Formula & System & Functional & Remark & Result \\
\hline
clean Ru(0001) surface & reaction HfCp2Cl2 → C10H9Cl2Hf* + H* (by C-H scission; HfCp2Cl2 = dichlorobis(cyclopentadienyl)hafnium) at a full inhibitor layer of acetylacetone (enol) (bound by Hacac → C5H7O2* + ½ H2; 2.5 per nm²), less one molecule per cell,, 1.57 nm² cell & rev-vdW-DF2//r2SCAN+rVV10 & not checked against measurements & transition-state energy relative to the separated reactants 0.01 eV; activation barrier from the adsorbed state 0.90 eV; shift of the transition-state energy by the inhibitor, inhibited less uninhibited surface, each at its best site 1.62 eV; final-state energy with products adsorbed, relative to reactants at infinite separation -0.29 eV \\
amorphous In-Ga-Zn oxide (In:Ga:Zn = 2:2:1) & O atom (bonded to 4 In; 4.00 Å from the defect) at interstitial H (charge -1; as a hydroxyl; nearest metals Zn at 2.4 Å, In at 2.7 Å, In at 2.8 Å, Ga at 2.9 Å and In at 3.1 Å) & r2SCAN & such values missed their lab check; a learned potential made the glass; metals trap two of the electrons, and in HSE06 such forms are almost never as stable as charge +1 & C_Q(¹⁷O) 2.22 MHz; electric-field-gradient (EFG) asymmetry η 0.61 \\
amorphous oxide with a metal composition of In:Ga:Zn = 1:2:1 & In atom (with a share of the trapped electrons; neighbours O at 2.16, 2.23, 2.32 and 2.35 Å; nearest metal Ga at 2.79 Å; 4.42 Å from the defect) at interstitial H (charge -1; as a hydroxyl; nearest metals Zn at 2.5 Å, Zn at 2.5 Å, Zn at 2.5 Å, Ga at 3.2 Å and Ga at 3.2 Å) & r2SCAN & not checked against measurements; a learned potential made the glass; metals trap two of the electrons, and in HSE06 such forms are almost never as stable as charge +1; includes a lasting rearrangement of the glass; without the cell's charged background, about 0.2 eV higher per unit of positive charge; with the core hole its sign may differ & ΔE_B(In 1s, initial state) with respect to the pristine-film In average 0.23 eV; initial-state ΔBE(In 1s) vs. the same atom without the defect 0.29 eV \\
bare TiN(100) surface & surface Ti atom (bonded to H and 5 N; 0.1 Å below the adsorbate-free surface's top heavy atom; one of 2 alike) beside intact adsorbed trisilylamine, coverage 0.86 per nm² & PBEsol ΔSCF on r2SCAN+rVV10 geometries & its lab check passed, but had no case like this; at best metastable, as a reacted form is lower & binding energy offset of the titanium 2p3/2 photoemission peak from the substrate's own peak 0.04 eV \\